- NbTaAu2Ag4Se8 (No. 115): PBEsol+DMFT largest local d moment surviving at long times in the paramagnet 0.032 Bohr magnetons, maximum short-time (τ = 0) d-shell moment 1.688 Bohr magnetons
- Fe3Ge (No. 221): PBEsol+DMFT largest local d moment surviving at long times in the paramagnet 1.504 Bohr magnetons, maximum short-time (τ = 0) d-shell moment 2.176 Bohr magnetons, quasiparticle mass renormalisation 3.898
- V4CN (No. 164): PBEsol+DMFT largest local d moment surviving at long times in the paramagnet 0.146 Bohr magnetons, maximum short-time (τ = 0) d-shell moment 1.815 Bohr magnetons, quasiparticle mass renormalisation 1.266
- CrTiSi3C5 (P3m1), +0.5% biaxial strain in the (0001) plane: PBEsol+DMFT largest local d moment surviving at long times in the paramagnet 1.826 Bohr magnetons, maximum short-time (τ = 0) d-shell moment 2.437 Bohr magnetons
- AuIr5Cr2 (No. 139): PBEsol+DMFT largest local d moment surviving at long times in the paramagnet 1.938 Bohr magnetons, maximum short-time (τ = 0) d-shell moment 2.725 Bohr magnetons, quasiparticle mass renormalisation 2.562
- Ir5V (No. 65): PBEsol+DMFT largest local d moment surviving at long times in the paramagnet 0.093 Bohr magnetons, maximum short-time (τ = 0) d-shell moment 1.801 Bohr magnetons, quasiparticle mass renormalisation 1.035
- YPd2In (Fm-3m): PBEsol+DMFT largest local d moment surviving at long times in the paramagnet 0.017 Bohr magnetons, maximum short-time (τ = 0) d-shell moment 0.717 Bohr magnetons, quasiparticle mass renormalisation 1.010
- SnNiCu2O4 (No. 10): PBEsol+DMFT largest local d moment surviving at long times in the paramagnet 1.885 Bohr magnetons, maximum short-time (τ = 0) d-shell moment 1.918 Bohr magnetons
- Sn3NiBa (No. 107), -1% biaxial strain parallel to (001): PBEsol+DMFT largest local d moment surviving at long times in the paramagnet 0.042 Bohr magnetons, maximum short-time (τ = 0) d-shell moment 0.939 Bohr magnetons, quasiparticle mass renormalisation 1.093
- Co4MnSc (No. 216): PBEsol+DMFT largest local d moment surviving at long times in the paramagnet 3.753 Bohr magnetons, maximum short-time (τ = 0) d-shell moment 3.869 Bohr magnetons
- A15 Nb3Sn (Pm-3n): PBEsol+DMFT largest local d moment surviving at long times in the paramagnet 0.176 Bohr magnetons, maximum short-time (τ = 0) d-shell moment 1.747 Bohr magnetons, quasiparticle mass renormalisation 1.132
- In6Rh (No. 123), same cell size and shape as NiIn6: PBEsol+DMFT largest local d moment surviving at long times in the paramagnet 0.059 Bohr magnetons, maximum short-time (τ = 0) d-shell moment 1.111 Bohr magnetons, quasiparticle mass renormalisation 1.028
- Co5Nb (No. 65), same cell size and shape as NbIr5: PBEsol+DMFT largest local d moment surviving at long times in the paramagnet 1.253 Bohr magnetons, maximum short-time (τ = 0) d-shell moment 1.804 Bohr magnetons, quasiparticle mass renormalisation 3.737
- CoPdSi (P4/nmm): PBEsol+DMFT largest local d moment surviving at long times in the paramagnet 0.229 Bohr magnetons, maximum short-time (τ = 0) d-shell moment 1.357 Bohr magnetons, quasiparticle mass renormalisation 1.420
- Mn2OSe (No. 43): PBEsol+DMFT largest local d moment surviving at long times in the paramagnet 4.786 Bohr magnetons, maximum short-time (τ = 0) d-shell moment 4.808 Bohr magnetons
- GeCu2O4 (No. 70): PBEsol+DMFT largest local d moment surviving at long times in the paramagnet 0.856 Bohr magnetons, maximum short-time (τ = 0) d-shell moment 0.939 Bohr magnetons